{"formula": "ScTi3N3", "sg": "Pm-3m", "case": "(100) surface", "xc": "r2SCAN", "surface energy [J/m²]": 1.50}
{"formula": "skutterudite Ge3Ir2Se3 (10-14)", "xc": "r²SCAN+rVV10", "surface energy [J/m²]": 1.39}